Calculated properties

Compound; Symmetry; Theory; m_e* [m_0]
C7H18N2; Cmc21, No. 36; r²SCAN+rVV10; 1.30
C4H4N2NiO10V4; Cmcm, No. 63; r²SCAN+rVV10; 4.50
Cs2SiBr6; Fm-3m, No. 225; r²SCAN+rVV10; 0.47
C22H34CoN2O20Zn; P-1, No. 2; r²SCAN+U+rVV10; 9.20
Sr2Cu2FeAlO7; Ima2; r²SCAN+U; 4.10
Sr-åkermanite (distrontium magnesium disilicate); -; r2SCAN; 0.47
Cs4Ti3S14; C2/c, No. 15; r²SCAN+rVV10; 2.10
Cs3Pr2NdSe6; C2/m, No. 12; r²SCAN+rVV10; 0.49
NbHPo2; R3m; r²SCAN+rVV10; 0.50
Ba3Mg2Cu2P4; P-3m1; r2SCAN; 0.77
Rb3MnO3; P21/c, No. 14; r²SCAN+U; 3.50
Tl2PbGeS4; P21/c, No. 14; r²SCAN+rVV10; 0.61
Rb2TlZnCl5; I4/mcm, No. 140; r²SCAN+rVV10; 0.53
C24H26Cr; P-1, No. 2; r²SCAN+rVV10; 31.00
RbSnCl2F; P21/m, No. 11; r²SCAN+rVV10; 0.69
NaBa2AlP3; C2/m, No. 12; r²SCAN+rVV10; 0.55